Simulation summary

We ran r²SCAN on Au6Zn6Ga (space group P6/mmm) and found that its abs. cross section per particle volume (small sphere in water, 400–700 nm) is 12 μm²/μm³ and its abs. cross section per particle volume (small sphere in water, 700–1350 nm) is 2.2 μm²/μm³.
When Y₂AgIn (space group P4/mmm, no. 123) is calculated with r²SCAN, the abs. cross section per particle volume (small sphere in water, 400–700 nm) is 18 μm²/μm³ and the abs. cross section per particle volume (small sphere in water, 700–1350 nm) is 5.2 μm²/μm³.
When ZnGa (space group P4/mmm, no. 123) is calculated with r²SCAN, the abs. cross section per particle volume (small sphere in water, 400–700 nm) is 2.9 μm²/μm³ and the abs. cross section per particle volume (small sphere in water, 700–1350 nm) is 1.1 μm²/μm³.
When LaMg9Pt2 (space group I41/amd) is calculated with r²SCAN, the abs. cross section per particle volume (small sphere in water, 400–700 nm) is 22 μm²/μm³ and the abs. cross section per particle volume (small sphere in water, 700–1350 nm) is 3.7 μm²/μm³.
When HfVB₄ (space group P6/mmm, no. 191) is calculated with r²SCAN, the abs. cross section per particle volume (small sphere in water, 400–700 nm) is 17 μm²/μm³ and the abs. cross section per particle volume (small sphere in water, 700–1350 nm) is 4.9 μm²/μm³.
We ran r²SCAN on Ca₂AuN (space group Cmcm, no. 63) and found that its abs. cross section per particle volume (small sphere in water, 400–700 nm) is 19 μm²/μm³ and its abs. cross section per particle volume (small sphere in water, 700–1350 nm) is 5.1 μm²/μm³.
When NaPtPb2 (space group Cmcm) is calculated with r²SCAN, the abs. cross section per particle volume (small sphere in water, 400–700 nm) is 20 μm²/μm³ and the abs. cross section per particle volume (small sphere in water, 700–1350 nm) is 6.1 μm²/μm³.
We ran r²SCAN on TiCr (space group P6₃/mmc, no. 194) and found that its abs. cross section per particle volume (small sphere in water, 400–700 nm) is 11 μm²/μm³ and its abs. cross section per particle volume (small sphere in water, 700–1350 nm) is 3.7 μm²/μm³.
We ran r²SCAN on Mg₂Rh₅B₂Sb (space group P4/mbm, no. 127) and found that its abs. cross section per particle volume (small sphere in water, 400–700 nm) is 14 μm²/μm³ and its abs. cross section per particle volume (small sphere in water, 700–1350 nm) is 5.3 μm²/μm³.
We ran r²SCAN on YCuAs₂ (space group P4/nmm, no. 129) and found that its abs. cross section per particle volume (small sphere in water, 400–700 nm) is 16 μm²/μm³ and its abs. cross section per particle volume (small sphere in water, 700–1350 nm) is 6.1 μm²/μm³.
When Ba₁₀Sb₄O₃ (space group I4/mmm, no. 139) is calculated with r2SCAN+rVV10, the abs. cross section per particle volume (small sphere in water, 400–700 nm) is 9.8 μm²/μm³ and the abs. cross section per particle volume (small sphere in water, 700–1350 nm) is 12 μm²/μm³.
We ran r²SCAN on Ti₆Fe₅ (space group Immm, no. 71) and found that its abs. cross section per particle volume (small sphere in water, 400–700 nm) is 7.6 μm²/μm³ and its abs. cross section per particle volume (small sphere in water, 700–1350 nm) is 3.0 μm²/μm³.
We ran r²SCAN on Ti₂InC (space group R3m, no. 160) and found that its abs. cross section per particle volume (small sphere in water, 400–700 nm) is 13 μm²/μm³ and its abs. cross section per particle volume (small sphere in water, 700–1350 nm) is 5.8 μm²/μm³.
When Sr₂PtCu₂ (space group Immm, no. 71) is calculated with r²SCAN, the abs. cross section per particle volume (small sphere in water, 400–700 nm) is 22 μm²/μm³ and the abs. cross section per particle volume (small sphere in water, 700–1350 nm) is 9.1 μm²/μm³.
When Fr₃ZnF₆ (space group Fm3̄m, no. 225) is calculated with r²SCAN, the abs. cross section per particle volume (small sphere in water, 400–700 nm) is 5.7 μm²/μm³ and the abs. cross section per particle volume (small sphere in water, 700–1350 nm) is 5.9 μm²/μm³.
We ran r²SCAN on Ti₂NbMn (space group P4/mmm, no. 123) and found that its abs. cross section per particle volume (small sphere in water, 400–700 nm) is 9.2 μm²/μm³ and its abs. cross section per particle volume (small sphere in water, 700–1350 nm) is 3.9 μm²/μm³.